Computed values

## MnBi₆Se₁₀ [#166]
r²SCAN+rVV10 results
vibrational free energy (50 K): 18 meV/atom
vibrational free energy (100 K): 11 meV/atom
vibrational free energy (200 K): -18 meV/atom
vibrational free energy (298 K): -59 meV/atom
vibrational free energy (600 K): -230 meV/atom
vibrational free energy (1000 K): -515 meV/atom